Simulation summary

With DFT (LDA), we obtain for a nanosheet of ZnSnI4Br2 (remark: doubtful: it includes the strain energy of another functional's geometry) a mixing energy relative to isostructural ZnSnBr6 and ZnSnI6 sheets of 4.418 meV/atom.

Calculations on a nanosheet of ZnSnI5Br with rSCAN (remark: doubtful: it includes the strain energy of another functional's geometry) yield a mixing energy relative to isostructural ZnSnBr6 and ZnSnI6 sheets of 3.251 meV/atom.